Calculated properties

* orthorhombic Al1 Ga2 Ru3 (Cmmm, no. 65), (0 1 0) slab, film thickness 6.3 Å: LDA E_vac − E_F 4.93 eV